Simulation summary

| formula | space group | system | functional | result |
|---|---|---|---|---|
| lutetium cobalt nickel silicide Lu2Co3NiSi4 | Ibam | ordered Ibam structure with 50% unlike-atom pairs | PET-OMat-S (machine-learned potential) | incompressibility 146 GPa |
| AgCuIn2S4 | I-42m | +2.25% shear strain between [001] and [110] | DFT-HSE06 | calculated Eg (direct) 1.210 eV; median photon energy hν for optical transitions 6.517 eV; strain energy Es 1.043 meV atom⁻¹; shear stress component 0.681 GPa |